First-principles data

We ran PBE on Ba2BiO6Ta [R-3, rhombohedral] (uniaxially strained by +1% along [1-100]) (remark: doubtful: the cells may differ in a second way, such as a distortion that only some of them made, so their differences needn't come from the stated change) and found that its direction-averaged hole mass mh (harmonic mean) is 0.439 m_0, its total energy per atom referenced to zero strain is -0.239 meV atom⁻¹ and its σ (uniaxial, tension positive) is 1.022 GPa. We ran CHGNet 0.3.0 (machine-learned potential) on CaHf2S6W2 [P4/mmm, tetragonal] (pressure: 15 GPa) and found that its average volume per atom is 16.8 Å³/atom. When InAlPAs [R3m] (+2% biaxial strain in the (10-10) plane) is calculated with HSE06@PBE, the calculated energy gap is 1.14 eV. When Mg2SnSiO6 [R3] (+3.6% uniaxial strain along [0001]) is calculated with PBE, the minimum optical phonon frequency ω_min at the Γ point (imaginary modes negative) is 179.1 cm^-1, the mean clamped-ion dielectric constant is 3.562, the long-wavelength index of refraction (isotropic average) is 1.887 and the signed birefringence (nε − nω) is -0.094. Experimentally, KNbO3 (Amm2) has a static permittivity of 700 (293 K, approximate value). When rhombohedral perovskite potassium niobate is calculated with PBE, the static k value is 27.6. Measurements on PbF2 (CaF2 type, Fm-3m) find a band gap of 5.0 eV (approximate). We ran HSE06@PBE on cotunnite-type lead fluoride and found that its calculated energy gap is 5.51 eV. We ran PBEsol on YIn3N4 [C2/m] and found that its average volume per atom is 13.0 Å³/atom. We ran r²SCAN on MoO8TaV [Cm, monoclinic] (pressure: 5 GPa) and found that its direction-averaged hole mass mh (harmonic mean) is 2.121 m_0. When ordered Si0.5Ge0.5 [P63mc, hexagonal] ((0001) in-plane biaxial strain of -3%) is calculated with PBEsol, the strain component in the direction normal to (0001) is 1.219 %. When ordered W0.25Mo0.75S2 [Pmm2, orthorhombic] ((010) in-plane biaxial strain of +2%) is calculated with GFN1-xTB (tight binding) (remark: doubtful: it relaxed to a cell whose proportions differ from the given one's by over 8%), the direction-averaged hole mass mh (harmonic mean) is 0.872 m_0, the total energy per atom referenced to zero strain is 8.460 meV atom⁻¹ and the mean in-plane stress σ∥ (positive = tensile) is 3.736 GPa. When Cd2S3Zn [I-4m2, tetragonal] ((001) in-plane biaxial strain of -1.5%) is calculated with optB88-vdW, the calculated direct band gap is 1.121 eV. When Co2Nb2O9Sr [Cmc21, orthorhombic] is calculated with r²SCAN, the net spin moment is 0.00 μ_B/atom. When ordered Ge0.375Si0.625 [Cmm2, orthorhombic] (uniaxially strained by +0.8% along [010]) is calculated with r²SCAN (remark: without LO-TO splitting), the top zone-centre optical mode is 491 cm^-1. When unstrained BaTiO3 (Pm-3m) is measured, the band gap is 3.41 eV (thermal gap from high-temperature equilibrium conductivity (above 600 C), conductivity minimum vs PO2). When cubic barium titanate (uniaxially strained by +1.5% along [001]) is calculated with GW (G₀W₀@PBEsol), the calculated energy gap is 3.12 eV. We ran PET-OMAD-S (machine-learned potential) on wurtzite AlAs [P63mc] and found that its minimum optical phonon frequency ω_min at the Γ point (imaginary modes negative) is 63.18 cm^-1. We ran LDA on tungsten mononitride [P-6m2, hexagonal] (same cell size and shape as TaN) and found that its calculated energy gap is 0.00 eV.